According to r2SCAN+rVV10, the (001) surface of Tb6IrBr10 [P-1] (ending in Br over Br and Br) has a perpendicular relaxation of the outermost bromine atoms away from the slab's central plane of -0.03 angstrom.

According to r2SCAN, Nb5Cu4Si4 (001) [I4/m] (outermost layer Nb5Cu4Si4, subsurface Nb5Cu4Si4) has a perpendicular relaxation of the outermost silicon atoms away from the slab's central plane of 0.12 angstrom, a perpendicular relaxation of the outermost copper atoms away from the slab's central plane of -0.01 angstrom and a perpendicular relaxation of the outermost niobium atoms away from the slab's central plane of -0.19 angstrom.

At the r2SCAN+rVV10 level, BaTaSe3 (10-10) [P6_3/mmc] (outermost layer Se, subsurface Ba) shows a perpendicular relaxation of the outermost selenium atoms away from the slab's central plane of 0.02 angstrom.

At the r2SCAN level, LaCo3Ga2 (10-10) [P6/mmm] (outermost layer a half layer of Co, subsurface Co) shows a perpendicular relaxation of the outermost cobalt atoms away from the slab's central plane of -0.30 angstrom.

According to r2SCAN+rVV10, thallium tetrathiophosphate (001) [Pnma] (outermost layer Tl, subsurface S, 2 S (out of PS2), P (out of PS2) and 2 Tl) has a perpendicular relaxation of the outermost thallium atoms away from the slab's central plane of -0.11 angstrom.

At the r2SCAN+rVV10 level, the (10-12) surface of BiGeTe3 [P-31m] (ending in Te over Te, BiGe, Te and Te) shows a perpendicular relaxation of the outermost tellurium atoms away from the slab's central plane of -0.07 angstrom.

At the r2SCAN+rVV10 level, C2H7GdO8S (01-1) [P-1] (outermost layer H (out of HO), subsurface H (out of GdC2H2O2), O, O, H, H, H, GdC2HO2 (out of GdC2H2O2), O (out of HO) and O) shows a perpendicular relaxation of the outermost hydrogen atoms away from the slab's central plane of -0.38 angstrom.

According to r2SCAN+rVV10, the (112) surface of Ba3ZrS5 [I4/mcm] (ending in half a plane of Ba4S2 over 2 S) has a perpendicular relaxation of the outermost sulfur atoms away from the slab's central plane of -0.09 angstrom.

At the r2SCAN+rVV10 level, C5H6N3NaO7 (101) [P2_1/m] (outermost layer Na, subsurface H2N) shows a perpendicular relaxation of the outermost sodium atoms away from the slab's central plane of -0.58 angstrom.

At the r2SCAN level, DyCuSb2 (101) [P4/nmm] (outermost layer Sb, subsurface CuSb) shows a perpendicular relaxation of the outermost antimony atoms away from the slab's central plane of -0.03 angstrom.

According to r2SCAN+rVV10, the (001) surface of InSb-IV [Cmcm] (ending in Sb over In) has a perpendicular relaxation of the outermost antimony atoms away from the slab's central plane of 0.26 angstrom.

At the r2SCAN level, the (001) surface of Ti3P [P42/n] (ending in Ti (out of TiP) over P (out of TiP) and Ti) shows a perpendicular relaxation of the outermost titanium atoms away from the slab's central plane of -0.26 angstrom.